{"formula": "As1 Cu1 Nb2", "sg": "P21/m", "xc": "r2SCAN", "interband ε2 (0.5 eV)": 78, "interband ε2 (0.75 eV)": 52, "interband ε2 (1 eV)": 36, "interband ε2 (1.25 eV)": 29, "interband ε2 (1.5 eV)": 27, "interband ε2 (2 eV)": 23}
{"formula": "Ir1 Ni1 Si2", "sg": "Pmc21", "xc": "r2SCAN", "interband ε2 (3 eV)": 15, "interband ε2 (5 eV)": 12}
{"formula": "Ag1 Au4 Mg5", "sg": "P4/mmm", "xc": "r2SCAN", "interband ε2 (0.5 eV)": 33, "interband ε2 (0.75 eV)": 19, "interband ε2 (1 eV)": 20, "interband ε2 (1.25 eV)": 24, "interband ε2 (1.5 eV)": 31, "interband ε2 (2 eV)": 13}
{"formula": "Co1 In5 Sm1", "sg": "P4/mmm", "xc": "r2SCAN", "interband ε2 (0.5 eV)": 36, "interband ε2 (0.75 eV)": 36, "interband ε2 (1 eV)": 28, "interband ε2 (1.25 eV)": 26, "interband ε2 (1.5 eV)": 26, "interband ε2 (2 eV)": 36}
{"formula": "Au5 Ga1 In1", "sg": "P4/mmm", "xc": "r2SCAN", "interband ε2 (0.5 eV)": 75, "interband ε2 (0.75 eV)": 33, "interband ε2 (1 eV)": 21, "interband ε2 (1.25 eV)": 18, "interband ε2 (1.5 eV)": 17, "interband ε2 (2 eV)": 11}
{"formula": "Ni2PtCu", "sg": "I-4m2", "xc": "r2SCAN", "interband ε2 (0.5 eV)": 116, "interband ε2 (0.75 eV)": 66, "interband ε2 (1 eV)": 56, "interband ε2 (1.25 eV)": 37, "interband ε2 (1.5 eV)": 29, "interband ε2 (2 eV)": 21}
{"formula": "Ag3 Mg1 Sn2", "sg": "Cmcm", "xc": "r2SCAN", "interband ε2 (0.5 eV)": 121, "interband ε2 (0.75 eV)": 85, "interband ε2 (1 eV)": 56, "interband ε2 (1.25 eV)": 44, "interband ε2 (1.5 eV)": 33, "interband ε2 (2 eV)": 20}
{"formula": "TiAu2Zn2", "sg": "Cmcm", "xc": "r2SCAN", "interband ε2 (3 eV)": 15, "interband ε2 (5 eV)": 9.4}
{"formula": "Ir1 Pt2 Zn8", "sg": "Immm", "xc": "r2SCAN", "interband ε2 (3 eV)": 12, "interband ε2 (5 eV)": 8.6}
{"formula": "Zr4Zn2N", "sg": "Fd-3m", "xc": "r2SCAN", "interband ε2 (3 eV)": 15, "interband ε2 (5 eV)": 6.8}
{"formula": "HfCo2Au", "sg": "P4/mmm", "xc": "r2SCAN", "interband ε2 (0.5 eV)": 20, "interband ε2 (0.75 eV)": 16, "interband ε2 (1 eV)": 20, "interband ε2 (1.25 eV)": 24, "interband ε2 (1.5 eV)": 28, "interband ε2 (2 eV)": 35}
{"formula": "Mg1 Pd2 Zn10", "sg": "Fmmm", "xc": "r2SCAN", "interband ε2 (3 eV)": 9.9, "interband ε2 (5 eV)": 3.8}
{"formula": "Au1 Pt1 Ti1 Zn1", "sg": "F-43m", "xc": "r2SCAN", "interband ε2 (3 eV)": 12, "interband ε2 (5 eV)": 11}
{"formula": "RhSe2 (rhodium diselenide)", "sg": "Pnnm", "xc": "r2SCAN", "interband ε2 (3 eV)": 20, "interband ε2 (5 eV)": 5.8}
{"formula": "Bi2 Pt1 Te1", "sg": "R-3m", "xc": "r2SCAN+rVV10", "interband ε2 (0.5 eV)": 70, "interband ε2 (0.75 eV)": 31, "interband ε2 (1 eV)": 39, "interband ε2 (1.25 eV)": 40, "interband ε2 (1.5 eV)": 45, "interband ε2 (2 eV)": 19}
{"formula": "ordered Cu3Ga0.75Al0.25", "sg": "P4/mmm", "xc": "r2SCAN", "interband ε2 (0.5 eV)": 46, "interband ε2 (0.75 eV)": 12, "interband ε2 (1 eV)": 4.2, "interband ε2 (1.25 eV)": 2.5, "interband ε2 (1.5 eV)": 2.8, "interband ε2 (2 eV)": 8.4}